First-principles data

Formula, Space group, Method, Remark, Energy of formation [eV/atom], experimental value
BaCoSi, P4/nmm, MACE-MPA-0 (machine-learned potential), -, -0.41, -
TiMo3, "Fm-3m, cubic", LDA, doubtful: it includes the strain energy of another functional's geometry, -0.12, -
Li12Ta3BiO16, "R3m, rhombohedral", SCAN, doubtful: it includes the strain energy of another functional's geometry, -2.48, -
VMo, "P4/nmm, tetragonal", MS-B86bl, doubtful: it includes the strain energy of another functional's geometry, -0.12, -
Zr3CoGe2, "Pnma, orthorhombic", r2SCAN+rVV10, doubtful: it includes the strain energy of another functional's geometry, -0.76, -
RhCu3Ga3, "P63/m, hexagonal", PBEsol, -, -0.27, -
Cu7In6, R-3m, PET-MAD-S 1.6 (machine-learned potential), -, 0.04, -
TiCo2Ni3Al4, "P4mm, tetragonal", HSE06, -, -0.53, -
Zr3ZnO, "Cmcm, orthorhombic", LDA, doubtful: it includes the strain energy of another functional's geometry, -1.42, -
Zr2NiPt, "Pmc21, orthorhombic", HSE06, -, -0.84, -
TlFeBr3, "Pnma, orthorhombic", PBEsol, -, -0.67, -
Cu2GeTeSe2, "Cmc21, orthorhombic", r²SCAN, -, -0.23, -
Ba2Cu3O5, Immm, BEEF-vdW, doubtful: it includes the strain energy of another functional's geometry, -1.45, -
WGe2, "I4/mmm, tetragonal", LDA, doubtful: it includes the strain energy of another functional's geometry, -0.03, -
ZrTa3W8, "P3m1, trigonal", r2SCAN+SOC, doubtful: it includes the strain energy of another functional's geometry, 0.03, -
SrNi4Cu8, "I4/mmm, tetragonal", PBEsol, -, 0.00, -
CuWO4, "P21/c, monoclinic", HSE06, not the ground state, -1.56, CuWO4 (P-1): formation enthalpy -1105 kJ/mol (298 K)
Zr2Nb2Ta4Si3Ge, I4mm, PBEsol, -, -0.60, -
chalcopyrite CdSiAs2, -, HSE06, -, -0.21, formation enthalpy -74.5 kJ/mol
SrCaMo2O8, "I-4, tetragonal", LDA, -, -2.95, -
ordered Ga0.2Al0.8As, "I-4m2, tetragonal", HSE06, -, -0.59, -
AuCu4, "I4/mmm, tetragonal", MS0, doubtful: it includes the strain energy of another functional's geometry, -0.01, -
Na4In4As3P, "P1, triclinic", r2SCAN+D3(BJ), doubtful: it includes the strain energy of another functional's geometry, -0.48, -
BaLaMg5Si3, Imm2, SCAN+rVV10, doubtful: it includes the strain energy of another functional's geometry, -0.35, -
Ca2Ag3In2, "C2/m, monoclinic", r²SCAN, -, -0.34, -
Zr5Te6, "P-3m1, trigonal", r2SCAN+SOC, doubtful: it includes the strain energy of another functional's geometry, -1.03, -
Fe2Si, "P-62m, hexagonal", PBEsol, -, -0.39, "Fe2Si (phase not stated): formation enthalpy -77.9 kJ/mol, or -0.269 eV/atom"
Ba2In5AlGa2, "P-4m2, tetragonal", PBEsol, -, -0.39, -
Na2TaBiO6, R3, PBEsol, -, -1.91, -
ordered CdS0.8Se0.2, "R-3m, rhombohedral", r2SCAN+D4, -, -0.77, -
Co3RhSb8, "P1, triclinic", r²SCAN, -, -0.21, -
Mn2Te3, "P63/mcm, hexagonal", PBEsol, -, -0.15, -